{"formula": "orthorhombic Sb₂SSeI₂", "sg": "No. 31", "case": "V_{Sb}× center (5-fold site), 24-atom supercell, elemental reference states", "xc": "PBE+D3(BJ)", "formation enthalpy [eV]": 2.82}
{"formula": "rhombohedral TiMnPd₂Sb₂", "sg": "No. 160", "case": "Pd_{Ti}× center, 24-atom supercell, elemental reference states", "xc": "PET-OMat-S (machine-learned potential)", "formation enthalpy [eV]": 0.78}
{"formula": "rhombohedral SnSiGe₂", "sg": "No. 160", "case": "Geᵢ× center, 28-atom supercell, elemental reference states", "xc": "GGA-PBE", "remark": "doubtful: it includes the strain energy of another functional's geometry", "formation enthalpy [eV]": 2.58}
{"formula": "α-cristobalite SiO2", "sg": "P43212", "case": "neutral Si interstitial, 24-atom cell, Si-rich", "xc": "rSCAN", "remark": "doubtful: it includes the strain energy of another functional's geometry", "formation enthalpy [eV]": 5.14}
{"formula": "HfMoN2", "sg": "P-6m2", "case": "neutral Mo vacancy, 32-atom cell, from the pure elements", "xc": "GGA-PBEsol", "formation enthalpy [eV]": 0.22}
{"formula": "1T-HfS2", "sg": "P-3m1", "case": "neutral Hf interstitial, under -3% of biaxial strain in the (0001) plane, 27-atom cell, Hf-rich", "xc": "SCAN", "remark": "doubtful: it includes the strain energy of another functional's geometry", "formation enthalpy [eV]": -1.13}
{"formula": "orthorhombic Ni₃Sn", "sg": "No. 59", "case": "V_{Ni}× center (site 1 of 2), supercell of 32 atoms, under tin-rich conditions", "xc": "r2SCAN meta-GGA", "remark": "doubtful: it includes the strain energy of another functional's geometry", "formation enthalpy [eV]": 0.48}
{"formula": "zinc-blende AlSb", "case": "V_{Al}× center, supercell of 32 atoms, under antimony-rich conditions", "xc": "GGA-PBE", "formation enthalpy [eV]": 2.38}
{"formula": "rhombohedral InAlPSb", "sg": "No. 160", "case": "In_{Al}× center, 28-atom supercell, elemental reference states", "xc": "PET-OMAD-S (machine-learned potential)", "formation enthalpy [eV]": 0.20}
{"formula": "KCdCl3", "sg": "Pm-3m", "case": "neutral Cl vacancy, 40-atom cell, from the pure elements", "xc": "PET-OMAD-S (machine-learned potential)", "formation enthalpy [eV]": 2.00}
{"formula": "orthorhombic Sn₂GeSiO₈", "sg": "No. 65", "case": "V_{O}× center (next to 1 Ge, 1 Si and 1 Sn), 24-atom supercell, elemental reference states", "xc": "GGA-PBE", "remark": "doubtful: it includes the strain energy of another functional's geometry", "formation enthalpy [eV]": 3.46}
{"formula": "β-Nb₂N", "sg": "No. 162", "case": "V_{N}× center (site 2 of 2), supercell of 27 atoms, under niobium-rich conditions", "xc": "r2SCAN meta-GGA", "remark": "doubtful: it includes the strain energy of another functional's geometry", "formation enthalpy [eV]": 0.79}